HfNi12Ga3 (space group P4/mmm) was studied in r2SCAN meta-GGA, where its n(Ga 4p) per atom summed over filled states equals 2.5 and its centroid of the occupied Ga 4p PDOS (E_F = 0) equals -4.33 eV.
Within r2SCAN meta-GGA, AlCuPt2Y (space group I-4m2) is found to have a n(Al 3p) per atom summed over filled states of 2.2 and a centroid of the occupied Al 3p PDOS (E_F = 0) of -3.98 eV.
Within r2SCAN meta-GGA, AuGa10La2 (space group I4/mmm) is found to have a n(Ga 4s) per atom summed over filled states of 1.0, a centroid of the occupied Ga 4s PDOS (E_F = 0) of -6.94 eV, a n(Ga 4p) per atom summed over filled states of 2.1 and a centroid of the occupied Ga 4p PDOS (E_F = 0) of -3.84 eV.
Within r2SCAN meta-GGA, Cu3S2Se2Si (space group C2) is found to have a n(Cu 3d) per atom summed over filled states of 9.7, a centroid of the occupied Cu 3d PDOS (E_F = 0) of -2.13 eV, a n(Si 3p) per atom summed over filled states of 2.2, a n(Se 4p) per atom summed over filled states of 4.7, a centroid of the occupied Se 4p PDOS (E_F = 0) of -3.56 eV and a n(S 3p) per atom summed over filled states of 4.8.
AcO6RhSn (space group P-31c) was studied in r2SCAN meta-GGA, where its n(Rh 4d) per atom summed over filled states equals 6.6, its centroid of the occupied Rh 4d PDOS (E_F = 0) equals -4.24 eV, its n(Ac 6d) per atom summed over filled states equals 0.9, its centroid of the occupied Ac 6d PDOS (E_F = 0) equals -3.46 eV, its n(Ac 5f) per atom summed over filled states equals 0.4 and its centroid of the occupied Ac 5f PDOS (E_F = 0) equals -2.93 eV.
Within r2SCAN+rVV10, C24H30N2O6 (space group P1) is found to have a n(N 2p) per atom summed over filled states of 3.6 and a barycentre of the filled part of the N 2p band referenced to the valence band edge E_v of -4.38 eV.
Within r2SCAN+rVV10, Bi2CaIn4 (space group P2_1/c) is found to have a n(In 5s) per atom summed over filled states of 1.3, a centroid of the occupied In 5s PDOS (E_F = 0) of -5.05 eV, a n(In 5p) per atom summed over filled states of 1.9, a centroid of the occupied In 5p PDOS (E_F = 0) of -3.06 eV, a n(Bi 6s) per atom summed over filled states of 1.8 and a centroid of the occupied Bi 6s PDOS (E_F = 0) of -10.85 eV.
Within r2SCAN meta-GGA, Au2InZn (space group P2_1/m) is found to have a n(In 5p) per atom summed over filled states of 2.2 and a centroid of the occupied In 5p PDOS (E_F = 0) of -3.85 eV.
As2Ba4S (space group I-42d) was studied in r2SCAN+rVV10, where its n(S 3p) per atom summed over filled states equals 5.4 and its barycentre of the filled part of the S 3p band referenced to the valence band edge E_v equals -2.49 eV.
Within r2SCAN+U, K3O9Pu2Sr (space group Cm) is found to have a n(O 2p) per atom summed over filled states of 4.6 and a barycentre of the filled part of the O 2p band referenced to the valence band edge E_v of -2.54 eV.
CrNb2Te6 (space group P-1) was studied in r2SCAN+rVV10, where its n(Nb 4d) per atom summed over filled states equals 4.3, its centroid of the occupied Nb 4d PDOS (E_F = 0) equals -2.53 eV, its n(Cr 3d) per atom summed over filled states equals 5.0, its centroid of the occupied Cr 3d PDOS (E_F = 0) equals -1.99 eV, its n(Te 5s) per atom summed over filled states equals 1.8 and its centroid of the occupied Te 5s PDOS (E_F = 0) equals -11.16 eV.
Within r2SCAN meta-GGA, FeGa2Ru4Zn (space group P4/mmm) is found to have a n(Fe 3d) per atom summed over filled states of 6.4, a centroid of the occupied Fe 3d PDOS (E_F = 0) of -3.48 eV, a n(Ru 4d) per atom summed over filled states of 7.5, a centroid of the occupied Ru 4d PDOS (E_F = 0) of -2.25 eV, a n(Zn 3d) per atom summed over filled states of 9.9 and a centroid of the occupied Zn 3d PDOS (E_F = 0) of -7.04 eV.
Within r2SCAN+rVV10, Sr2Rh3AgBi4 (space group P-4m2) is found to have a n(Bi 6p) per atom summed over filled states of 3.6 and a centroid of the occupied Bi 6p PDOS (E_F = 0) of -3.18 eV.
Bi3InO16Ta4 (space group P1) was studied in r2SCAN meta-GGA, where its n(In 5p) per atom summed over filled states equals 0.7, its barycentre of the filled part of the In 5p band referenced to the valence band edge E_v equals -3.75 eV, its n(Ta 5d) per atom summed over filled states equals 2.3, its barycentre of the filled part of the Ta 5d band referenced to the valence band edge E_v equals -4.11 eV, its n(O 2p) per atom summed over filled states equals 4.9 and its barycentre of the filled part of the O 2p band referenced to the valence band edge E_v equals -2.78 eV.
Ga4Y3Zn4 (space group Immm) was studied in r2SCAN meta-GGA, where its n(Ga 4p) per atom summed over filled states equals 2.9 and its centroid of the occupied Ga 4p PDOS (E_F = 0) equals -2.52 eV.
Au4GeBi (space group F-43m) was studied in r2SCAN meta-GGA, where its n(Au 5d) per atom summed over filled states equals 9.7, its centroid of the occupied Au 5d PDOS (E_F = 0) equals -4.21 eV, its n(Ge 4s) per atom summed over filled states equals 1.9, its centroid of the occupied Ge 4s PDOS (E_F = 0) equals -7.58 eV, its n(Ge 4p) per atom summed over filled states equals 2.4 and its centroid of the occupied Ge 4p PDOS (E_F = 0) equals -2.99 eV.
Within r2SCAN+rVV10, BaLi2SnTe4 (space group I-42m) is found to have a n(Ba 5p) per atom summed over filled states of 6.0, a barycentre of the filled part of the Ba 5p band referenced to the valence band edge E_v of -13.19 eV, a n(Sn 5s) per atom summed over filled states of 1.4, a barycentre of the filled part of the Sn 5s band referenced to the valence band edge E_v of -7.88 eV, a n(Sn 5p) per atom summed over filled states of 2.3 and a n(Te 5s) per atom summed over filled states of 1.8.
Al5Ba2Ca3In (space group P-6m2) was studied in r2SCAN meta-GGA, where its n(Al 3p) per atom summed over filled states equals 2.6 and its centroid of the occupied Al 3p PDOS (E_F = 0) equals -2.49 eV.
Within r2SCAN+rVV10, As3La8P4 (space group C2/m) is found to have a n(La 5d) per atom summed over filled states of 2.0, a n(La 4f) per atom summed over filled states of 0.2, a centroid of the occupied La 4f PDOS (E_F = 0) of -1.92 eV, a n(As 4s) per atom summed over filled states of 1.5, a centroid of the occupied As 4s PDOS (E_F = 0) of -10.19 eV and a n(As 4p) per atom summed over filled states of 3.8.
Within r2SCAN+rVV10, Yb(IO3)3·2H2O (space group P-1) is found to have a n(Yb 5d) per atom summed over filled states of 1.2, a barycentre of the filled part of the Yb 5d band referenced to the valence band edge E_v of -3.56 eV, a n(Yb 4f) per atom summed over filled states of 13, a barycentre of the filled part of the Yb 4f band referenced to the valence band edge E_v of -1.27 eV, a n(H 1s) per atom summed over filled states of 0.4 and a barycentre of the filled part of the H 1s band referenced to the valence band edge E_v of -6.65 eV.
Ag2Ga8Zn (space group C2/m) was studied in r2SCAN meta-GGA, where its n(Ga 4p) per atom summed over filled states equals 2.1 and its centroid of the occupied Ga 4p PDOS (E_F = 0) equals -3.80 eV.
Within r2SCAN+U, LiCrGe2O6 (space group P21/c) is found to have a n(O 2p) per atom summed over filled states of 5.0 and a barycentre of the filled part of the O 2p band referenced to the valence band edge E_v of -3.39 eV.
AuLa4Pd (space group P4/mcc) was studied in r2SCAN meta-GGA, where its n(Au 5d) per atom summed over filled states equals 9.5 and its centroid of the occupied Au 5d PDOS (E_F = 0) equals -4.98 eV.
Within r2SCAN+U, CaCu3Ga2Ru2O12 (space group Pn-3) is found to have a n(Ru 4d) per atom summed over filled states of 5.6, a barycentre of the filled part of the Ru 4d band referenced to the valence band edge E_v of -4.46 eV, a n(O 2p) per atom summed over filled states of 5.0 and a barycentre of the filled part of the O 2p band referenced to the valence band edge E_v of -3.66 eV.